First-principles data

We ran r2SCAN meta-GGA on chromium on the hafnium site (Cr$_{\mathrm{Hf}}$) in monoclinic hafnium oxide (P2$_{1}$/c) (net spin moment: 3 μB for charge -1, 4 μB for charge -2) (remark: this method missed its lab check) and found that its ε(1-/2-) − E$_{v}$ is 4.09 eV and its E$_{c}$ − ε(1-/2-) is 0.49 eV.

When a potassium interstitial (K$_{\mathrm{i}}$) in alpha-quartz silica (total magnetic moment 1 μB for q = 0 and 0 μB for q = -1, metastable configuration at q = 0) is calculated with DD-r2SCAN (remark: one charge is never the lowest (negative U)), the ε(0/1-) − E$_{v}$ is 7.41 eV and the E$_{c}$ − ε(0/1-) is 3.17 eV.

When interstitial oxygen in amorphous Ga$_{2}$O$_{3}$ (at the position where it settles into a peroxide moiety at charge 0, one O bridging Ga atoms at 1.93 and 1.96 Å, the other bridging Ga atoms at 2.03 and 2.12 Å) is calculated with HSE06 (relaxed in HSE06) (remark: a learned potential made the glass; not checked against measurements, and a related check on crystals missed; one site in one model), the ε(0/2-) − E$_{v}$ is 1.67 eV.

We ran DD-r2SCAN on F on O's site next to interstitial H in α-Al2O3 (R-3c) (in its lowest form at each charge) (remark: the pair may not be bound; not checked against measurements) and found that its ε(2+/0) − E$_{v}$ is 6.04 eV, its pressure coefficient of ε(+2/0) − E$_{V}$ is -4 meV/GPa and its ∂(E$_{CBM}$ − ε(+2/0))/∂P is 54 meV/GPa.